TmMg3Au2 (Pmc21) was studied in r2SCAN meta-GGA, where its shear modulus μ equals 23 GPa and its E equals 63 GPa.